DFT results

* F4Pt (Cmce): r2SCAN+rVV10 electron effective mass me* along the c direction 1.4 m₀, electron effective mass along the a axis 2.0 m₀, electron effective mass me* along the b direction 4.2 m₀
* As2CdSr2 (Cmc2_1): r2SCAN+rVV10 electron effective mass me* along the b direction 0.13 m₀, electron effective mass me* along the c direction 0.14 m₀, electron effective mass along the a axis 0.18 m₀
* Cm2O2(CN2) (P-3m1): r2SCAN ab-plane effective electron mass 1.6 m₀, electron effective mass me* along the c direction 2.2 m₀
* C24H24N6O8S2Zn (P-1): r2SCAN+rVV10 electron m* at 10° relative to [101] 3.2 m₀, me* (30° from [100]) 9.4 m₀, electron m* at 18° relative to [110] 13 m₀
* C16H14N2O10 (P-1): r2SCAN+rVV10 electron m* at 5° relative to [110] 2.4 m₀, electron m* at 7° relative to [1−10] 4.0 m₀, electron effective mass at 5° from the normal to the ab plane 18 m₀
* C11H12Cl2N2S2 (Fdd2): r2SCAN+rVV10 electron effective mass along the a axis 7.0 m₀, electron effective mass me* along the b direction 7.5 m₀, electron effective mass me* along the c direction 29 m₀
* AlBr6LiRb2 (P-3m1): r2SCAN+rVV10 ab-plane effective electron mass 0.41 m₀, electron effective mass me* along the c direction 1.4 m₀
* C18H20CuN6O14 (P-1): r2SCAN+rVV10 electron effective mass along a direction 5° from [001] 3.2 m₀, electron m* at 17° relative to [110] 8.4 m₀, me* (19° from a*) 24 m₀
* FeGe2MgO6 (C2/c): r2SCAN+U electron effective mass along a direction 9° from [001] 0.35 m₀, effective mass of electrons in the plane perpendicular to that direction 0.40 m₀
* C6H6BFO2 (P21/c): r2SCAN+rVV10 electron effective mass me* along the b direction 3.4 m₀, me* (3° from [100]) 6.0 m₀, electron effective mass at 3° from the normal to the ab plane 17 m₀
* C21H16NOP (P-1): r2SCAN+rVV10 me* (3° from [100]) 12 m₀, electron effective mass at 6° from the b axis 44 m₀
* wurtz-stannite CdLi2S4Sn: r2SCAN electron effective mass along the a axis 0.25 m₀, electron effective mass me* along the c direction 0.34 m₀, electron effective mass me* along the b direction 0.36 m₀
* CsO8PdS2 (P-1): r2SCAN me* (4° from [100]) 2.0 m₀, electron m* at 29° relative to [1−1−1] 17 m₀, electron m* at 10° relative to [01−1] 30 m₀
* Cl2CrF2Na2 (P-1): r2SCAN+U electron m* at 17° relative to [11−1] 1.1 m₀, electron m* at 18° relative to [1−11] 3.5 m₀, electron m* at 13° relative to [1−1−1] 21 m₀
* LiMn(AsO4)(CO3) (P21): r2SCAN+U electron effective mass me* along the b direction 0.31 m₀
* Ac2In(SH)S4 (Cmc21): r2SCAN electron effective mass along the a axis 0.25 m₀, electron effective mass me* along the c direction 0.32 m₀, electron effective mass me* along the b direction 0.58 m₀